{"formula": "interstitial nitrogen just below the Co/Si-terminated (100) surface of CoSi", "case": "least strongly bound atom of the N adlayer (10.3 nm⁻², 8 per cell), lowest-energy site at a depth of up to 2.15 Å, other adatoms remaining on the surface", "xc": "rev-vdW-DF2", "remark": "metastable, as a structure with a displaced host atom lies lower", "vibrational frequency of N in the fixed host (lowest of three modes) [cm⁻¹]": 401, "vibrational frequency of N in the fixed host (middle of three modes) [cm⁻¹]": 460, "vibrational frequency of N in the fixed host (highest of three modes) [cm⁻¹]": 790}